Simulation summary

LuFeC (P42/mmc), element: C, hole: whole; r²SCAN, with a whole hole (remark: may be 1 to 2 eV off in a magnet with no gap); position of the first maximum in the first derivative of the full-core-hole C K-edge XAS spectrum 283.0 eV; position of the first C K-edge XANES peak (full core hole) 283.6 eV; energy of the strongest C K-edge peak (full core hole) 287.3 eV
MoMnC (#14), element: C, hole: whole; r²SCAN, with a whole hole (remark: may be 1 to 2 eV off in a magnet with no gap); position of the first maximum in the first derivative of the full-core-hole C K-edge XAS spectrum 282.9 eV; position of the first C K-edge XANES peak (full core hole) 286.5 eV; energy of the strongest C K-edge peak (full core hole) 286.5 eV
KTi(CN2)2 (#164), element: C, hole: whole; r²SCAN, with a whole hole; position of the first maximum in the first derivative of the full-core-hole C K-edge XAS spectrum 286.4 eV; position of the first C K-edge XANES peak (full core hole) 287.6 eV; absorption cross-section at the first C K-edge peak with a full core hole 7.557 Mb; energy of the strongest C K-edge peak (full core hole) 287.6 eV
Lu2Fe4GeSiC2 (#38), element: C, hole: whole; r²SCAN, with a whole hole (remark: may be 1 to 2 eV off in a magnet with no gap); position of the first maximum in the first derivative of the full-core-hole C K-edge XAS spectrum 282.3 eV; position of the first C K-edge XANES peak (full core hole) 283.6 eV; energy of the strongest C K-edge peak (full core hole) 290.3 eV